Sn2Ge7Si3 (P3m1), +1.5% shear strain between [1-100] and [11-20] | PET-OMat-S (machine-learned potential) (remark: without LO-TO splitting) | highest-frequency Γ mode without LO–TO splitting: 428 1/cm
L12 NbRu3 (Pm-3m), -2.4% biaxial strain in the (111) plane | DFT-PBEsol (remark: without LO-TO splitting) | highest-frequency Γ mode without LO–TO splitting: 241 1/cm
Ga8PAs3Sb4 (R3m) | DFT (r2SCAN) (remark: without LO-TO splitting) | highest-frequency Γ mode without LO–TO splitting: 350 1/cm
MgRh2W (P4/mmm), +1.5% biaxial strain in the (100) plane | DFT-PBEsol (remark: without LO-TO splitting) | highest-frequency Γ mode without LO–TO splitting: 272 1/cm
ordered Sn0.2Ge0.1Si0.7 (Imm2) | DFT-PBEsol (remark: without LO-TO splitting) | highest-frequency Γ mode without LO–TO splitting: 463 1/cm
MoO2Br2 (Cc) | r2SCAN+rVV10 (remark: without LO-TO splitting) | highest-frequency Γ mode without LO–TO splitting: 943 1/cm
Br3F (Cmc2_1), at 6 GPa | rVV10 (remark: without LO-TO splitting) | highest-frequency Γ mode without LO–TO splitting: 290 1/cm
GeSi2 (P-3m1) | DFT-PBEsol (remark: without LO-TO splitting) | highest-frequency Γ mode without LO–TO splitting: 487 1/cm
Lu4Ir2AgAuC2 (I4/mmm), +1.12% shear strain between [100] and [001] | DFT (r2SCAN) (remark: without LO-TO splitting) | highest-frequency Γ mode without LO–TO splitting: 997 1/cm
ordered Al0.5Ga0.5Se (Cm) | PET-OMat-S+D3(BJ) (machine-learned potential) (remark: without LO-TO splitting) | highest-frequency Γ mode without LO–TO splitting: 405 1/cm
AuTa4 (Fmmm) | DFT (r2SCAN) (remark: without LO-TO splitting) | highest-frequency Γ mode without LO–TO splitting: 162 1/cm
PtRu (P4/mmm), +3.6% shear strain between [100] and [001] | DFT (r2SCAN) (remark: without LO-TO splitting) | highest-frequency Γ mode without LO–TO splitting: 213 1/cm
NOSb (Cc) | hybrid DFT (HSE06) (remark: without LO-TO splitting) | highest-frequency Γ mode without LO–TO splitting: 928 1/cm
N2VY (P6_3/mmc) | DFT (r2SCAN) (remark: without LO-TO splitting) | highest-frequency Γ mode without LO–TO splitting: 700 1/cm
Nb (Fddd), at 9 GPa | MEAM (force field) (remark: doubtful: it relaxed to a cell whose proportions differ from the given one's by over 8%; without LO-TO splitting) | highest-frequency Γ mode without LO–TO splitting: 119 1/cm
MAX-phase CGaMo2 | DFT (LDA) (remark: without LO-TO splitting) | highest-frequency Γ mode without LO–TO splitting: 639 1/cm
PtTa2Ti3 (R-3m) | DFT-PBEsol (remark: without LO-TO splitting) | highest-frequency Γ mode without LO–TO splitting: 421 1/cm
LiAg3 (Pm-3m), on the lattice of PtAg3 | DFT-PBEsol (remark: without LO-TO splitting) | highest-frequency Γ mode without LO–TO splitting: 306 1/cm
As2K3Na6P (Immm), +1.5% biaxial strain in the (010) plane | hybrid DFT (HSE06) (remark: without LO-TO splitting) | highest-frequency Γ mode without LO–TO splitting: 205 1/cm
dhcp Pd (P6_3/mmc), +1.6% uniaxial strain along [11-20], other dimensions held | MACE-MPA-0 (machine-learned potential) (remark: without LO-TO splitting) | highest-frequency Γ mode without LO–TO splitting: 194 1/cm
ordered NbW0.25Mo0.75 (P4/mmm) | DFT-PBEsol (remark: without LO-TO splitting) | highest-frequency Γ mode without LO–TO splitting: 264 1/cm
BeGe2MgP4 (I-4), -1% biaxial strain in the (110) plane | DFT (r2SCAN) (remark: without LO-TO splitting) | highest-frequency Γ mode without LO–TO splitting: 531 1/cm
Al4AsB2Sb5 (P3m1) | PET-OMAD-S (machine-learned potential) (remark: without LO-TO splitting) | highest-frequency Γ mode without LO–TO splitting: 577 1/cm
AuBaGa2Zn (I-4m2) | DFT-PBEsol (remark: without LO-TO splitting) | highest-frequency Γ mode without LO–TO splitting: 169 1/cm